DFT results

rhombohedral PbAsO3Cl (space group No. 148)
functional: HSE06+D3
magnetic moment: 0.0 μ_B/atom